DFT results

Formula; Symmetry; Case; Theory; Result
rhombohedral ordered Si₀.₁₂₅Ge₀.₈₇₅N₂; R3̄, No. 148; -; TM; computed direct gap Eg,dir 3.291 eV
trigonal Ca1 Cl6 Cs1 Sb1; P312, No. 149; (0001) in-plane biaxial strain of +0.5%; HSE06; "computed direct gap Eg,dir 4.460 eV; median optical transition energy E_med 9.120 eV; E(ε) − E(0) 0.109 meV atom⁻¹; half-trace of the in-plane stress tensor (compression negative) 0.138 GPa"